First-principles data

Co2FeMnNi2Pd2 (Pmmm), 1/1 SL by DFT (PBEsol) -> density of states within about 0.4 eV of the Fermi level 0.973 states/eV per atom, spin polarisation near the Fermi level -27.67 %, largest spin moment on one atom 3.203 μB
CGePb4Sn2 (P3m1), 1/1 SL by DFT (PBE) -> density of states within about 0.4 eV of the Fermi level 0.540 states/eV per atom
Zr2PdPtSi4 (Pm), 2 + 2 superlattice by DFT (PBEsol) -> density of states within about 0.4 eV of the Fermi level 0.327 states/eV per atom
CoCuGe2Mn2 (P-6m2) by DFT (PBE) -> density of states within about 0.4 eV of the Fermi level 0.731 states/eV per atom, spin polarisation near the Fermi level -16.27 %, largest spin moment on one atom 2.879 μB
SrNaIn2 (Fm-3m) by DFT (LDA) -> density of states within about 0.4 eV of the Fermi level 0.520 states/eV per atom
AlGa3N2PSb (Pm), 2/2 SL by DFT (PBEsol) -> density of states within about 0.4 eV of the Fermi level 0.182 states/eV per atom
ReW2 (Fmmm) by DFT (LDA) -> density of states within about 0.4 eV of the Fermi level 0.785 states/eV per atom
CuNiPt (P3m1) by r2SCAN+rVV10 (remark: doubtful) -> density of states within about 0.4 eV of the Fermi level 0.753 states/eV per atom, spin polarisation near the Fermi level -55.11 %